Computed values

With DFT (PBEsol), we obtain for Cd3 Mg1 S1 Se1 Te2 (space group Pm) a formation energy of -0.61 eV/atom.
With DFT (PBEsol), we obtain for Co3 Fe6 Ni1 (space group Amm2) (remark: doubtful: the cell and its end members may not have kept one structure) an energy of mixing from Fe3Co2 and Fe3Ni2 in the Fmmm structure of 25.47 meV/atom.
Calculations on Cl6 K2 Rb1 Sc1 (space group R-3) (+0.5% uniaxial strain along [11-20]) with DFT (PBEsol) yield a lowest optical phonon at the zone centre (negative if imaginary) of 56.88 cm⁻¹, a mean electronic relative permittivity of 2.604 and a long-wavelength refractive index (mean over directions) of 1.614.
With MS-PBEl, we obtain for Cu1 La1 (space group P6<sub>3</sub>/mmc) a formation energy of -0.07 eV/atom.
Calculations on Ca1 Ir1 Mn1 Si2 (space group I-4m2) with PET-OMat-S (machine-learned potential) yield a shear modulus (Hill average) of 67.65 GPa, a Young's modulus (Hill average) of 169.4 GPa, an elastic constant C11 of 204.8 GPa, an elastic constant C12 of 64.49 GPa, an elastic constant C13 of 78.68 GPa and an elastic constant C33 of 173.4 GPa.
With hybrid DFT (HSE06), we obtain for titanite-type CaGe<sub>2</sub>O<sub>5</sub> (space group C2/c) a lattice constant a of 6.584 Å, a lattice constant b of 8.779 Å, a lattice constant c of 6.908 Å, a density of 4.814 g/cm³, a mean distance to the nearest neighbour of 1.835 Å and a β of the conventional cell of 113.5 °. In experiments on CaGe2O5 (phase not stated), the density is 4.86 g/cm³.
Calculations on Al3 In1 Zn2 Zr2 (space group Fmmm) with PET-OMat-S (machine-learned potential) yield a transverse speed of sound in a polycrystal of 3.354 km/s and an elastic Debye temperature of 422.4 K.
With hybrid DFT (HSE06), we obtain for NiCuSb2 (space group P-3m1) a formation energy of -0.20 eV/atom.
With vdW-DF-cx, we obtain for F2 O3 Te2 (space group P-1) a calculated band gap of 3.43 eV.
Calculations on Cu2HgSnSe2Te2 (space group Fmm2) (+1% uniaxial strain along [010], other dimensions held) with DFT (PBEsol) yield a calculated band gap of 0.00 eV.
With hybrid DFT (HSE06), we obtain for Hg1 Li1 Rb1 Te1 (space group F-43m) a calculated band gap of 1.93 eV.
With vdW-DF3-opt2, we obtain for N6 Nb1 Ta5 (space group Imm2) a density of states within about 0.4 eV of the Fermi level of 0.130 states/eV per atom.
Calculations on Co2 Ge1 Ru1 Si2 (space group P4mm) with PET-OMat-S (machine-learned potential) yield an elastic constant C44 of 46.33 GPa, a Poisson's ratio (Hill average) of 0.379, a longitudinal speed of sound in a polycrystal of 5.456 km/s, a transverse speed of sound in a polycrystal of 2.410 km/s and an elastic Debye temperature of 353.3 K.
Calculations on MgIr2Ga (space group P4/mmm) with DFT (PBEsol) yield a density of 14.24 g/cm³, a mean distance to the nearest neighbour of 2.627 Å, a lattice constant a of 4.280 Å, a lattice constant c of 3.046 Å and a mean distance from the Ir site to its 12 nearest neighbours of 2.760 Å.
With MACE-MPA-0 (machine-learned potential), we obtain for La4 O8 Pd3 (space group I4/mmm) a bulk modulus of 125 GPa.
Calculations on Cd4 O5 Sr1 (space group I4/m) with DFT (r2SCAN) yield a density of 7.441 g/cm³, a mean distance to the nearest neighbour of 2.296 Å, a lattice constant a of 7.528 Å, a lattice constant c of 4.862 Å and a mean distance from the Cd site to its 6 nearest neighbours of 2.381 Å.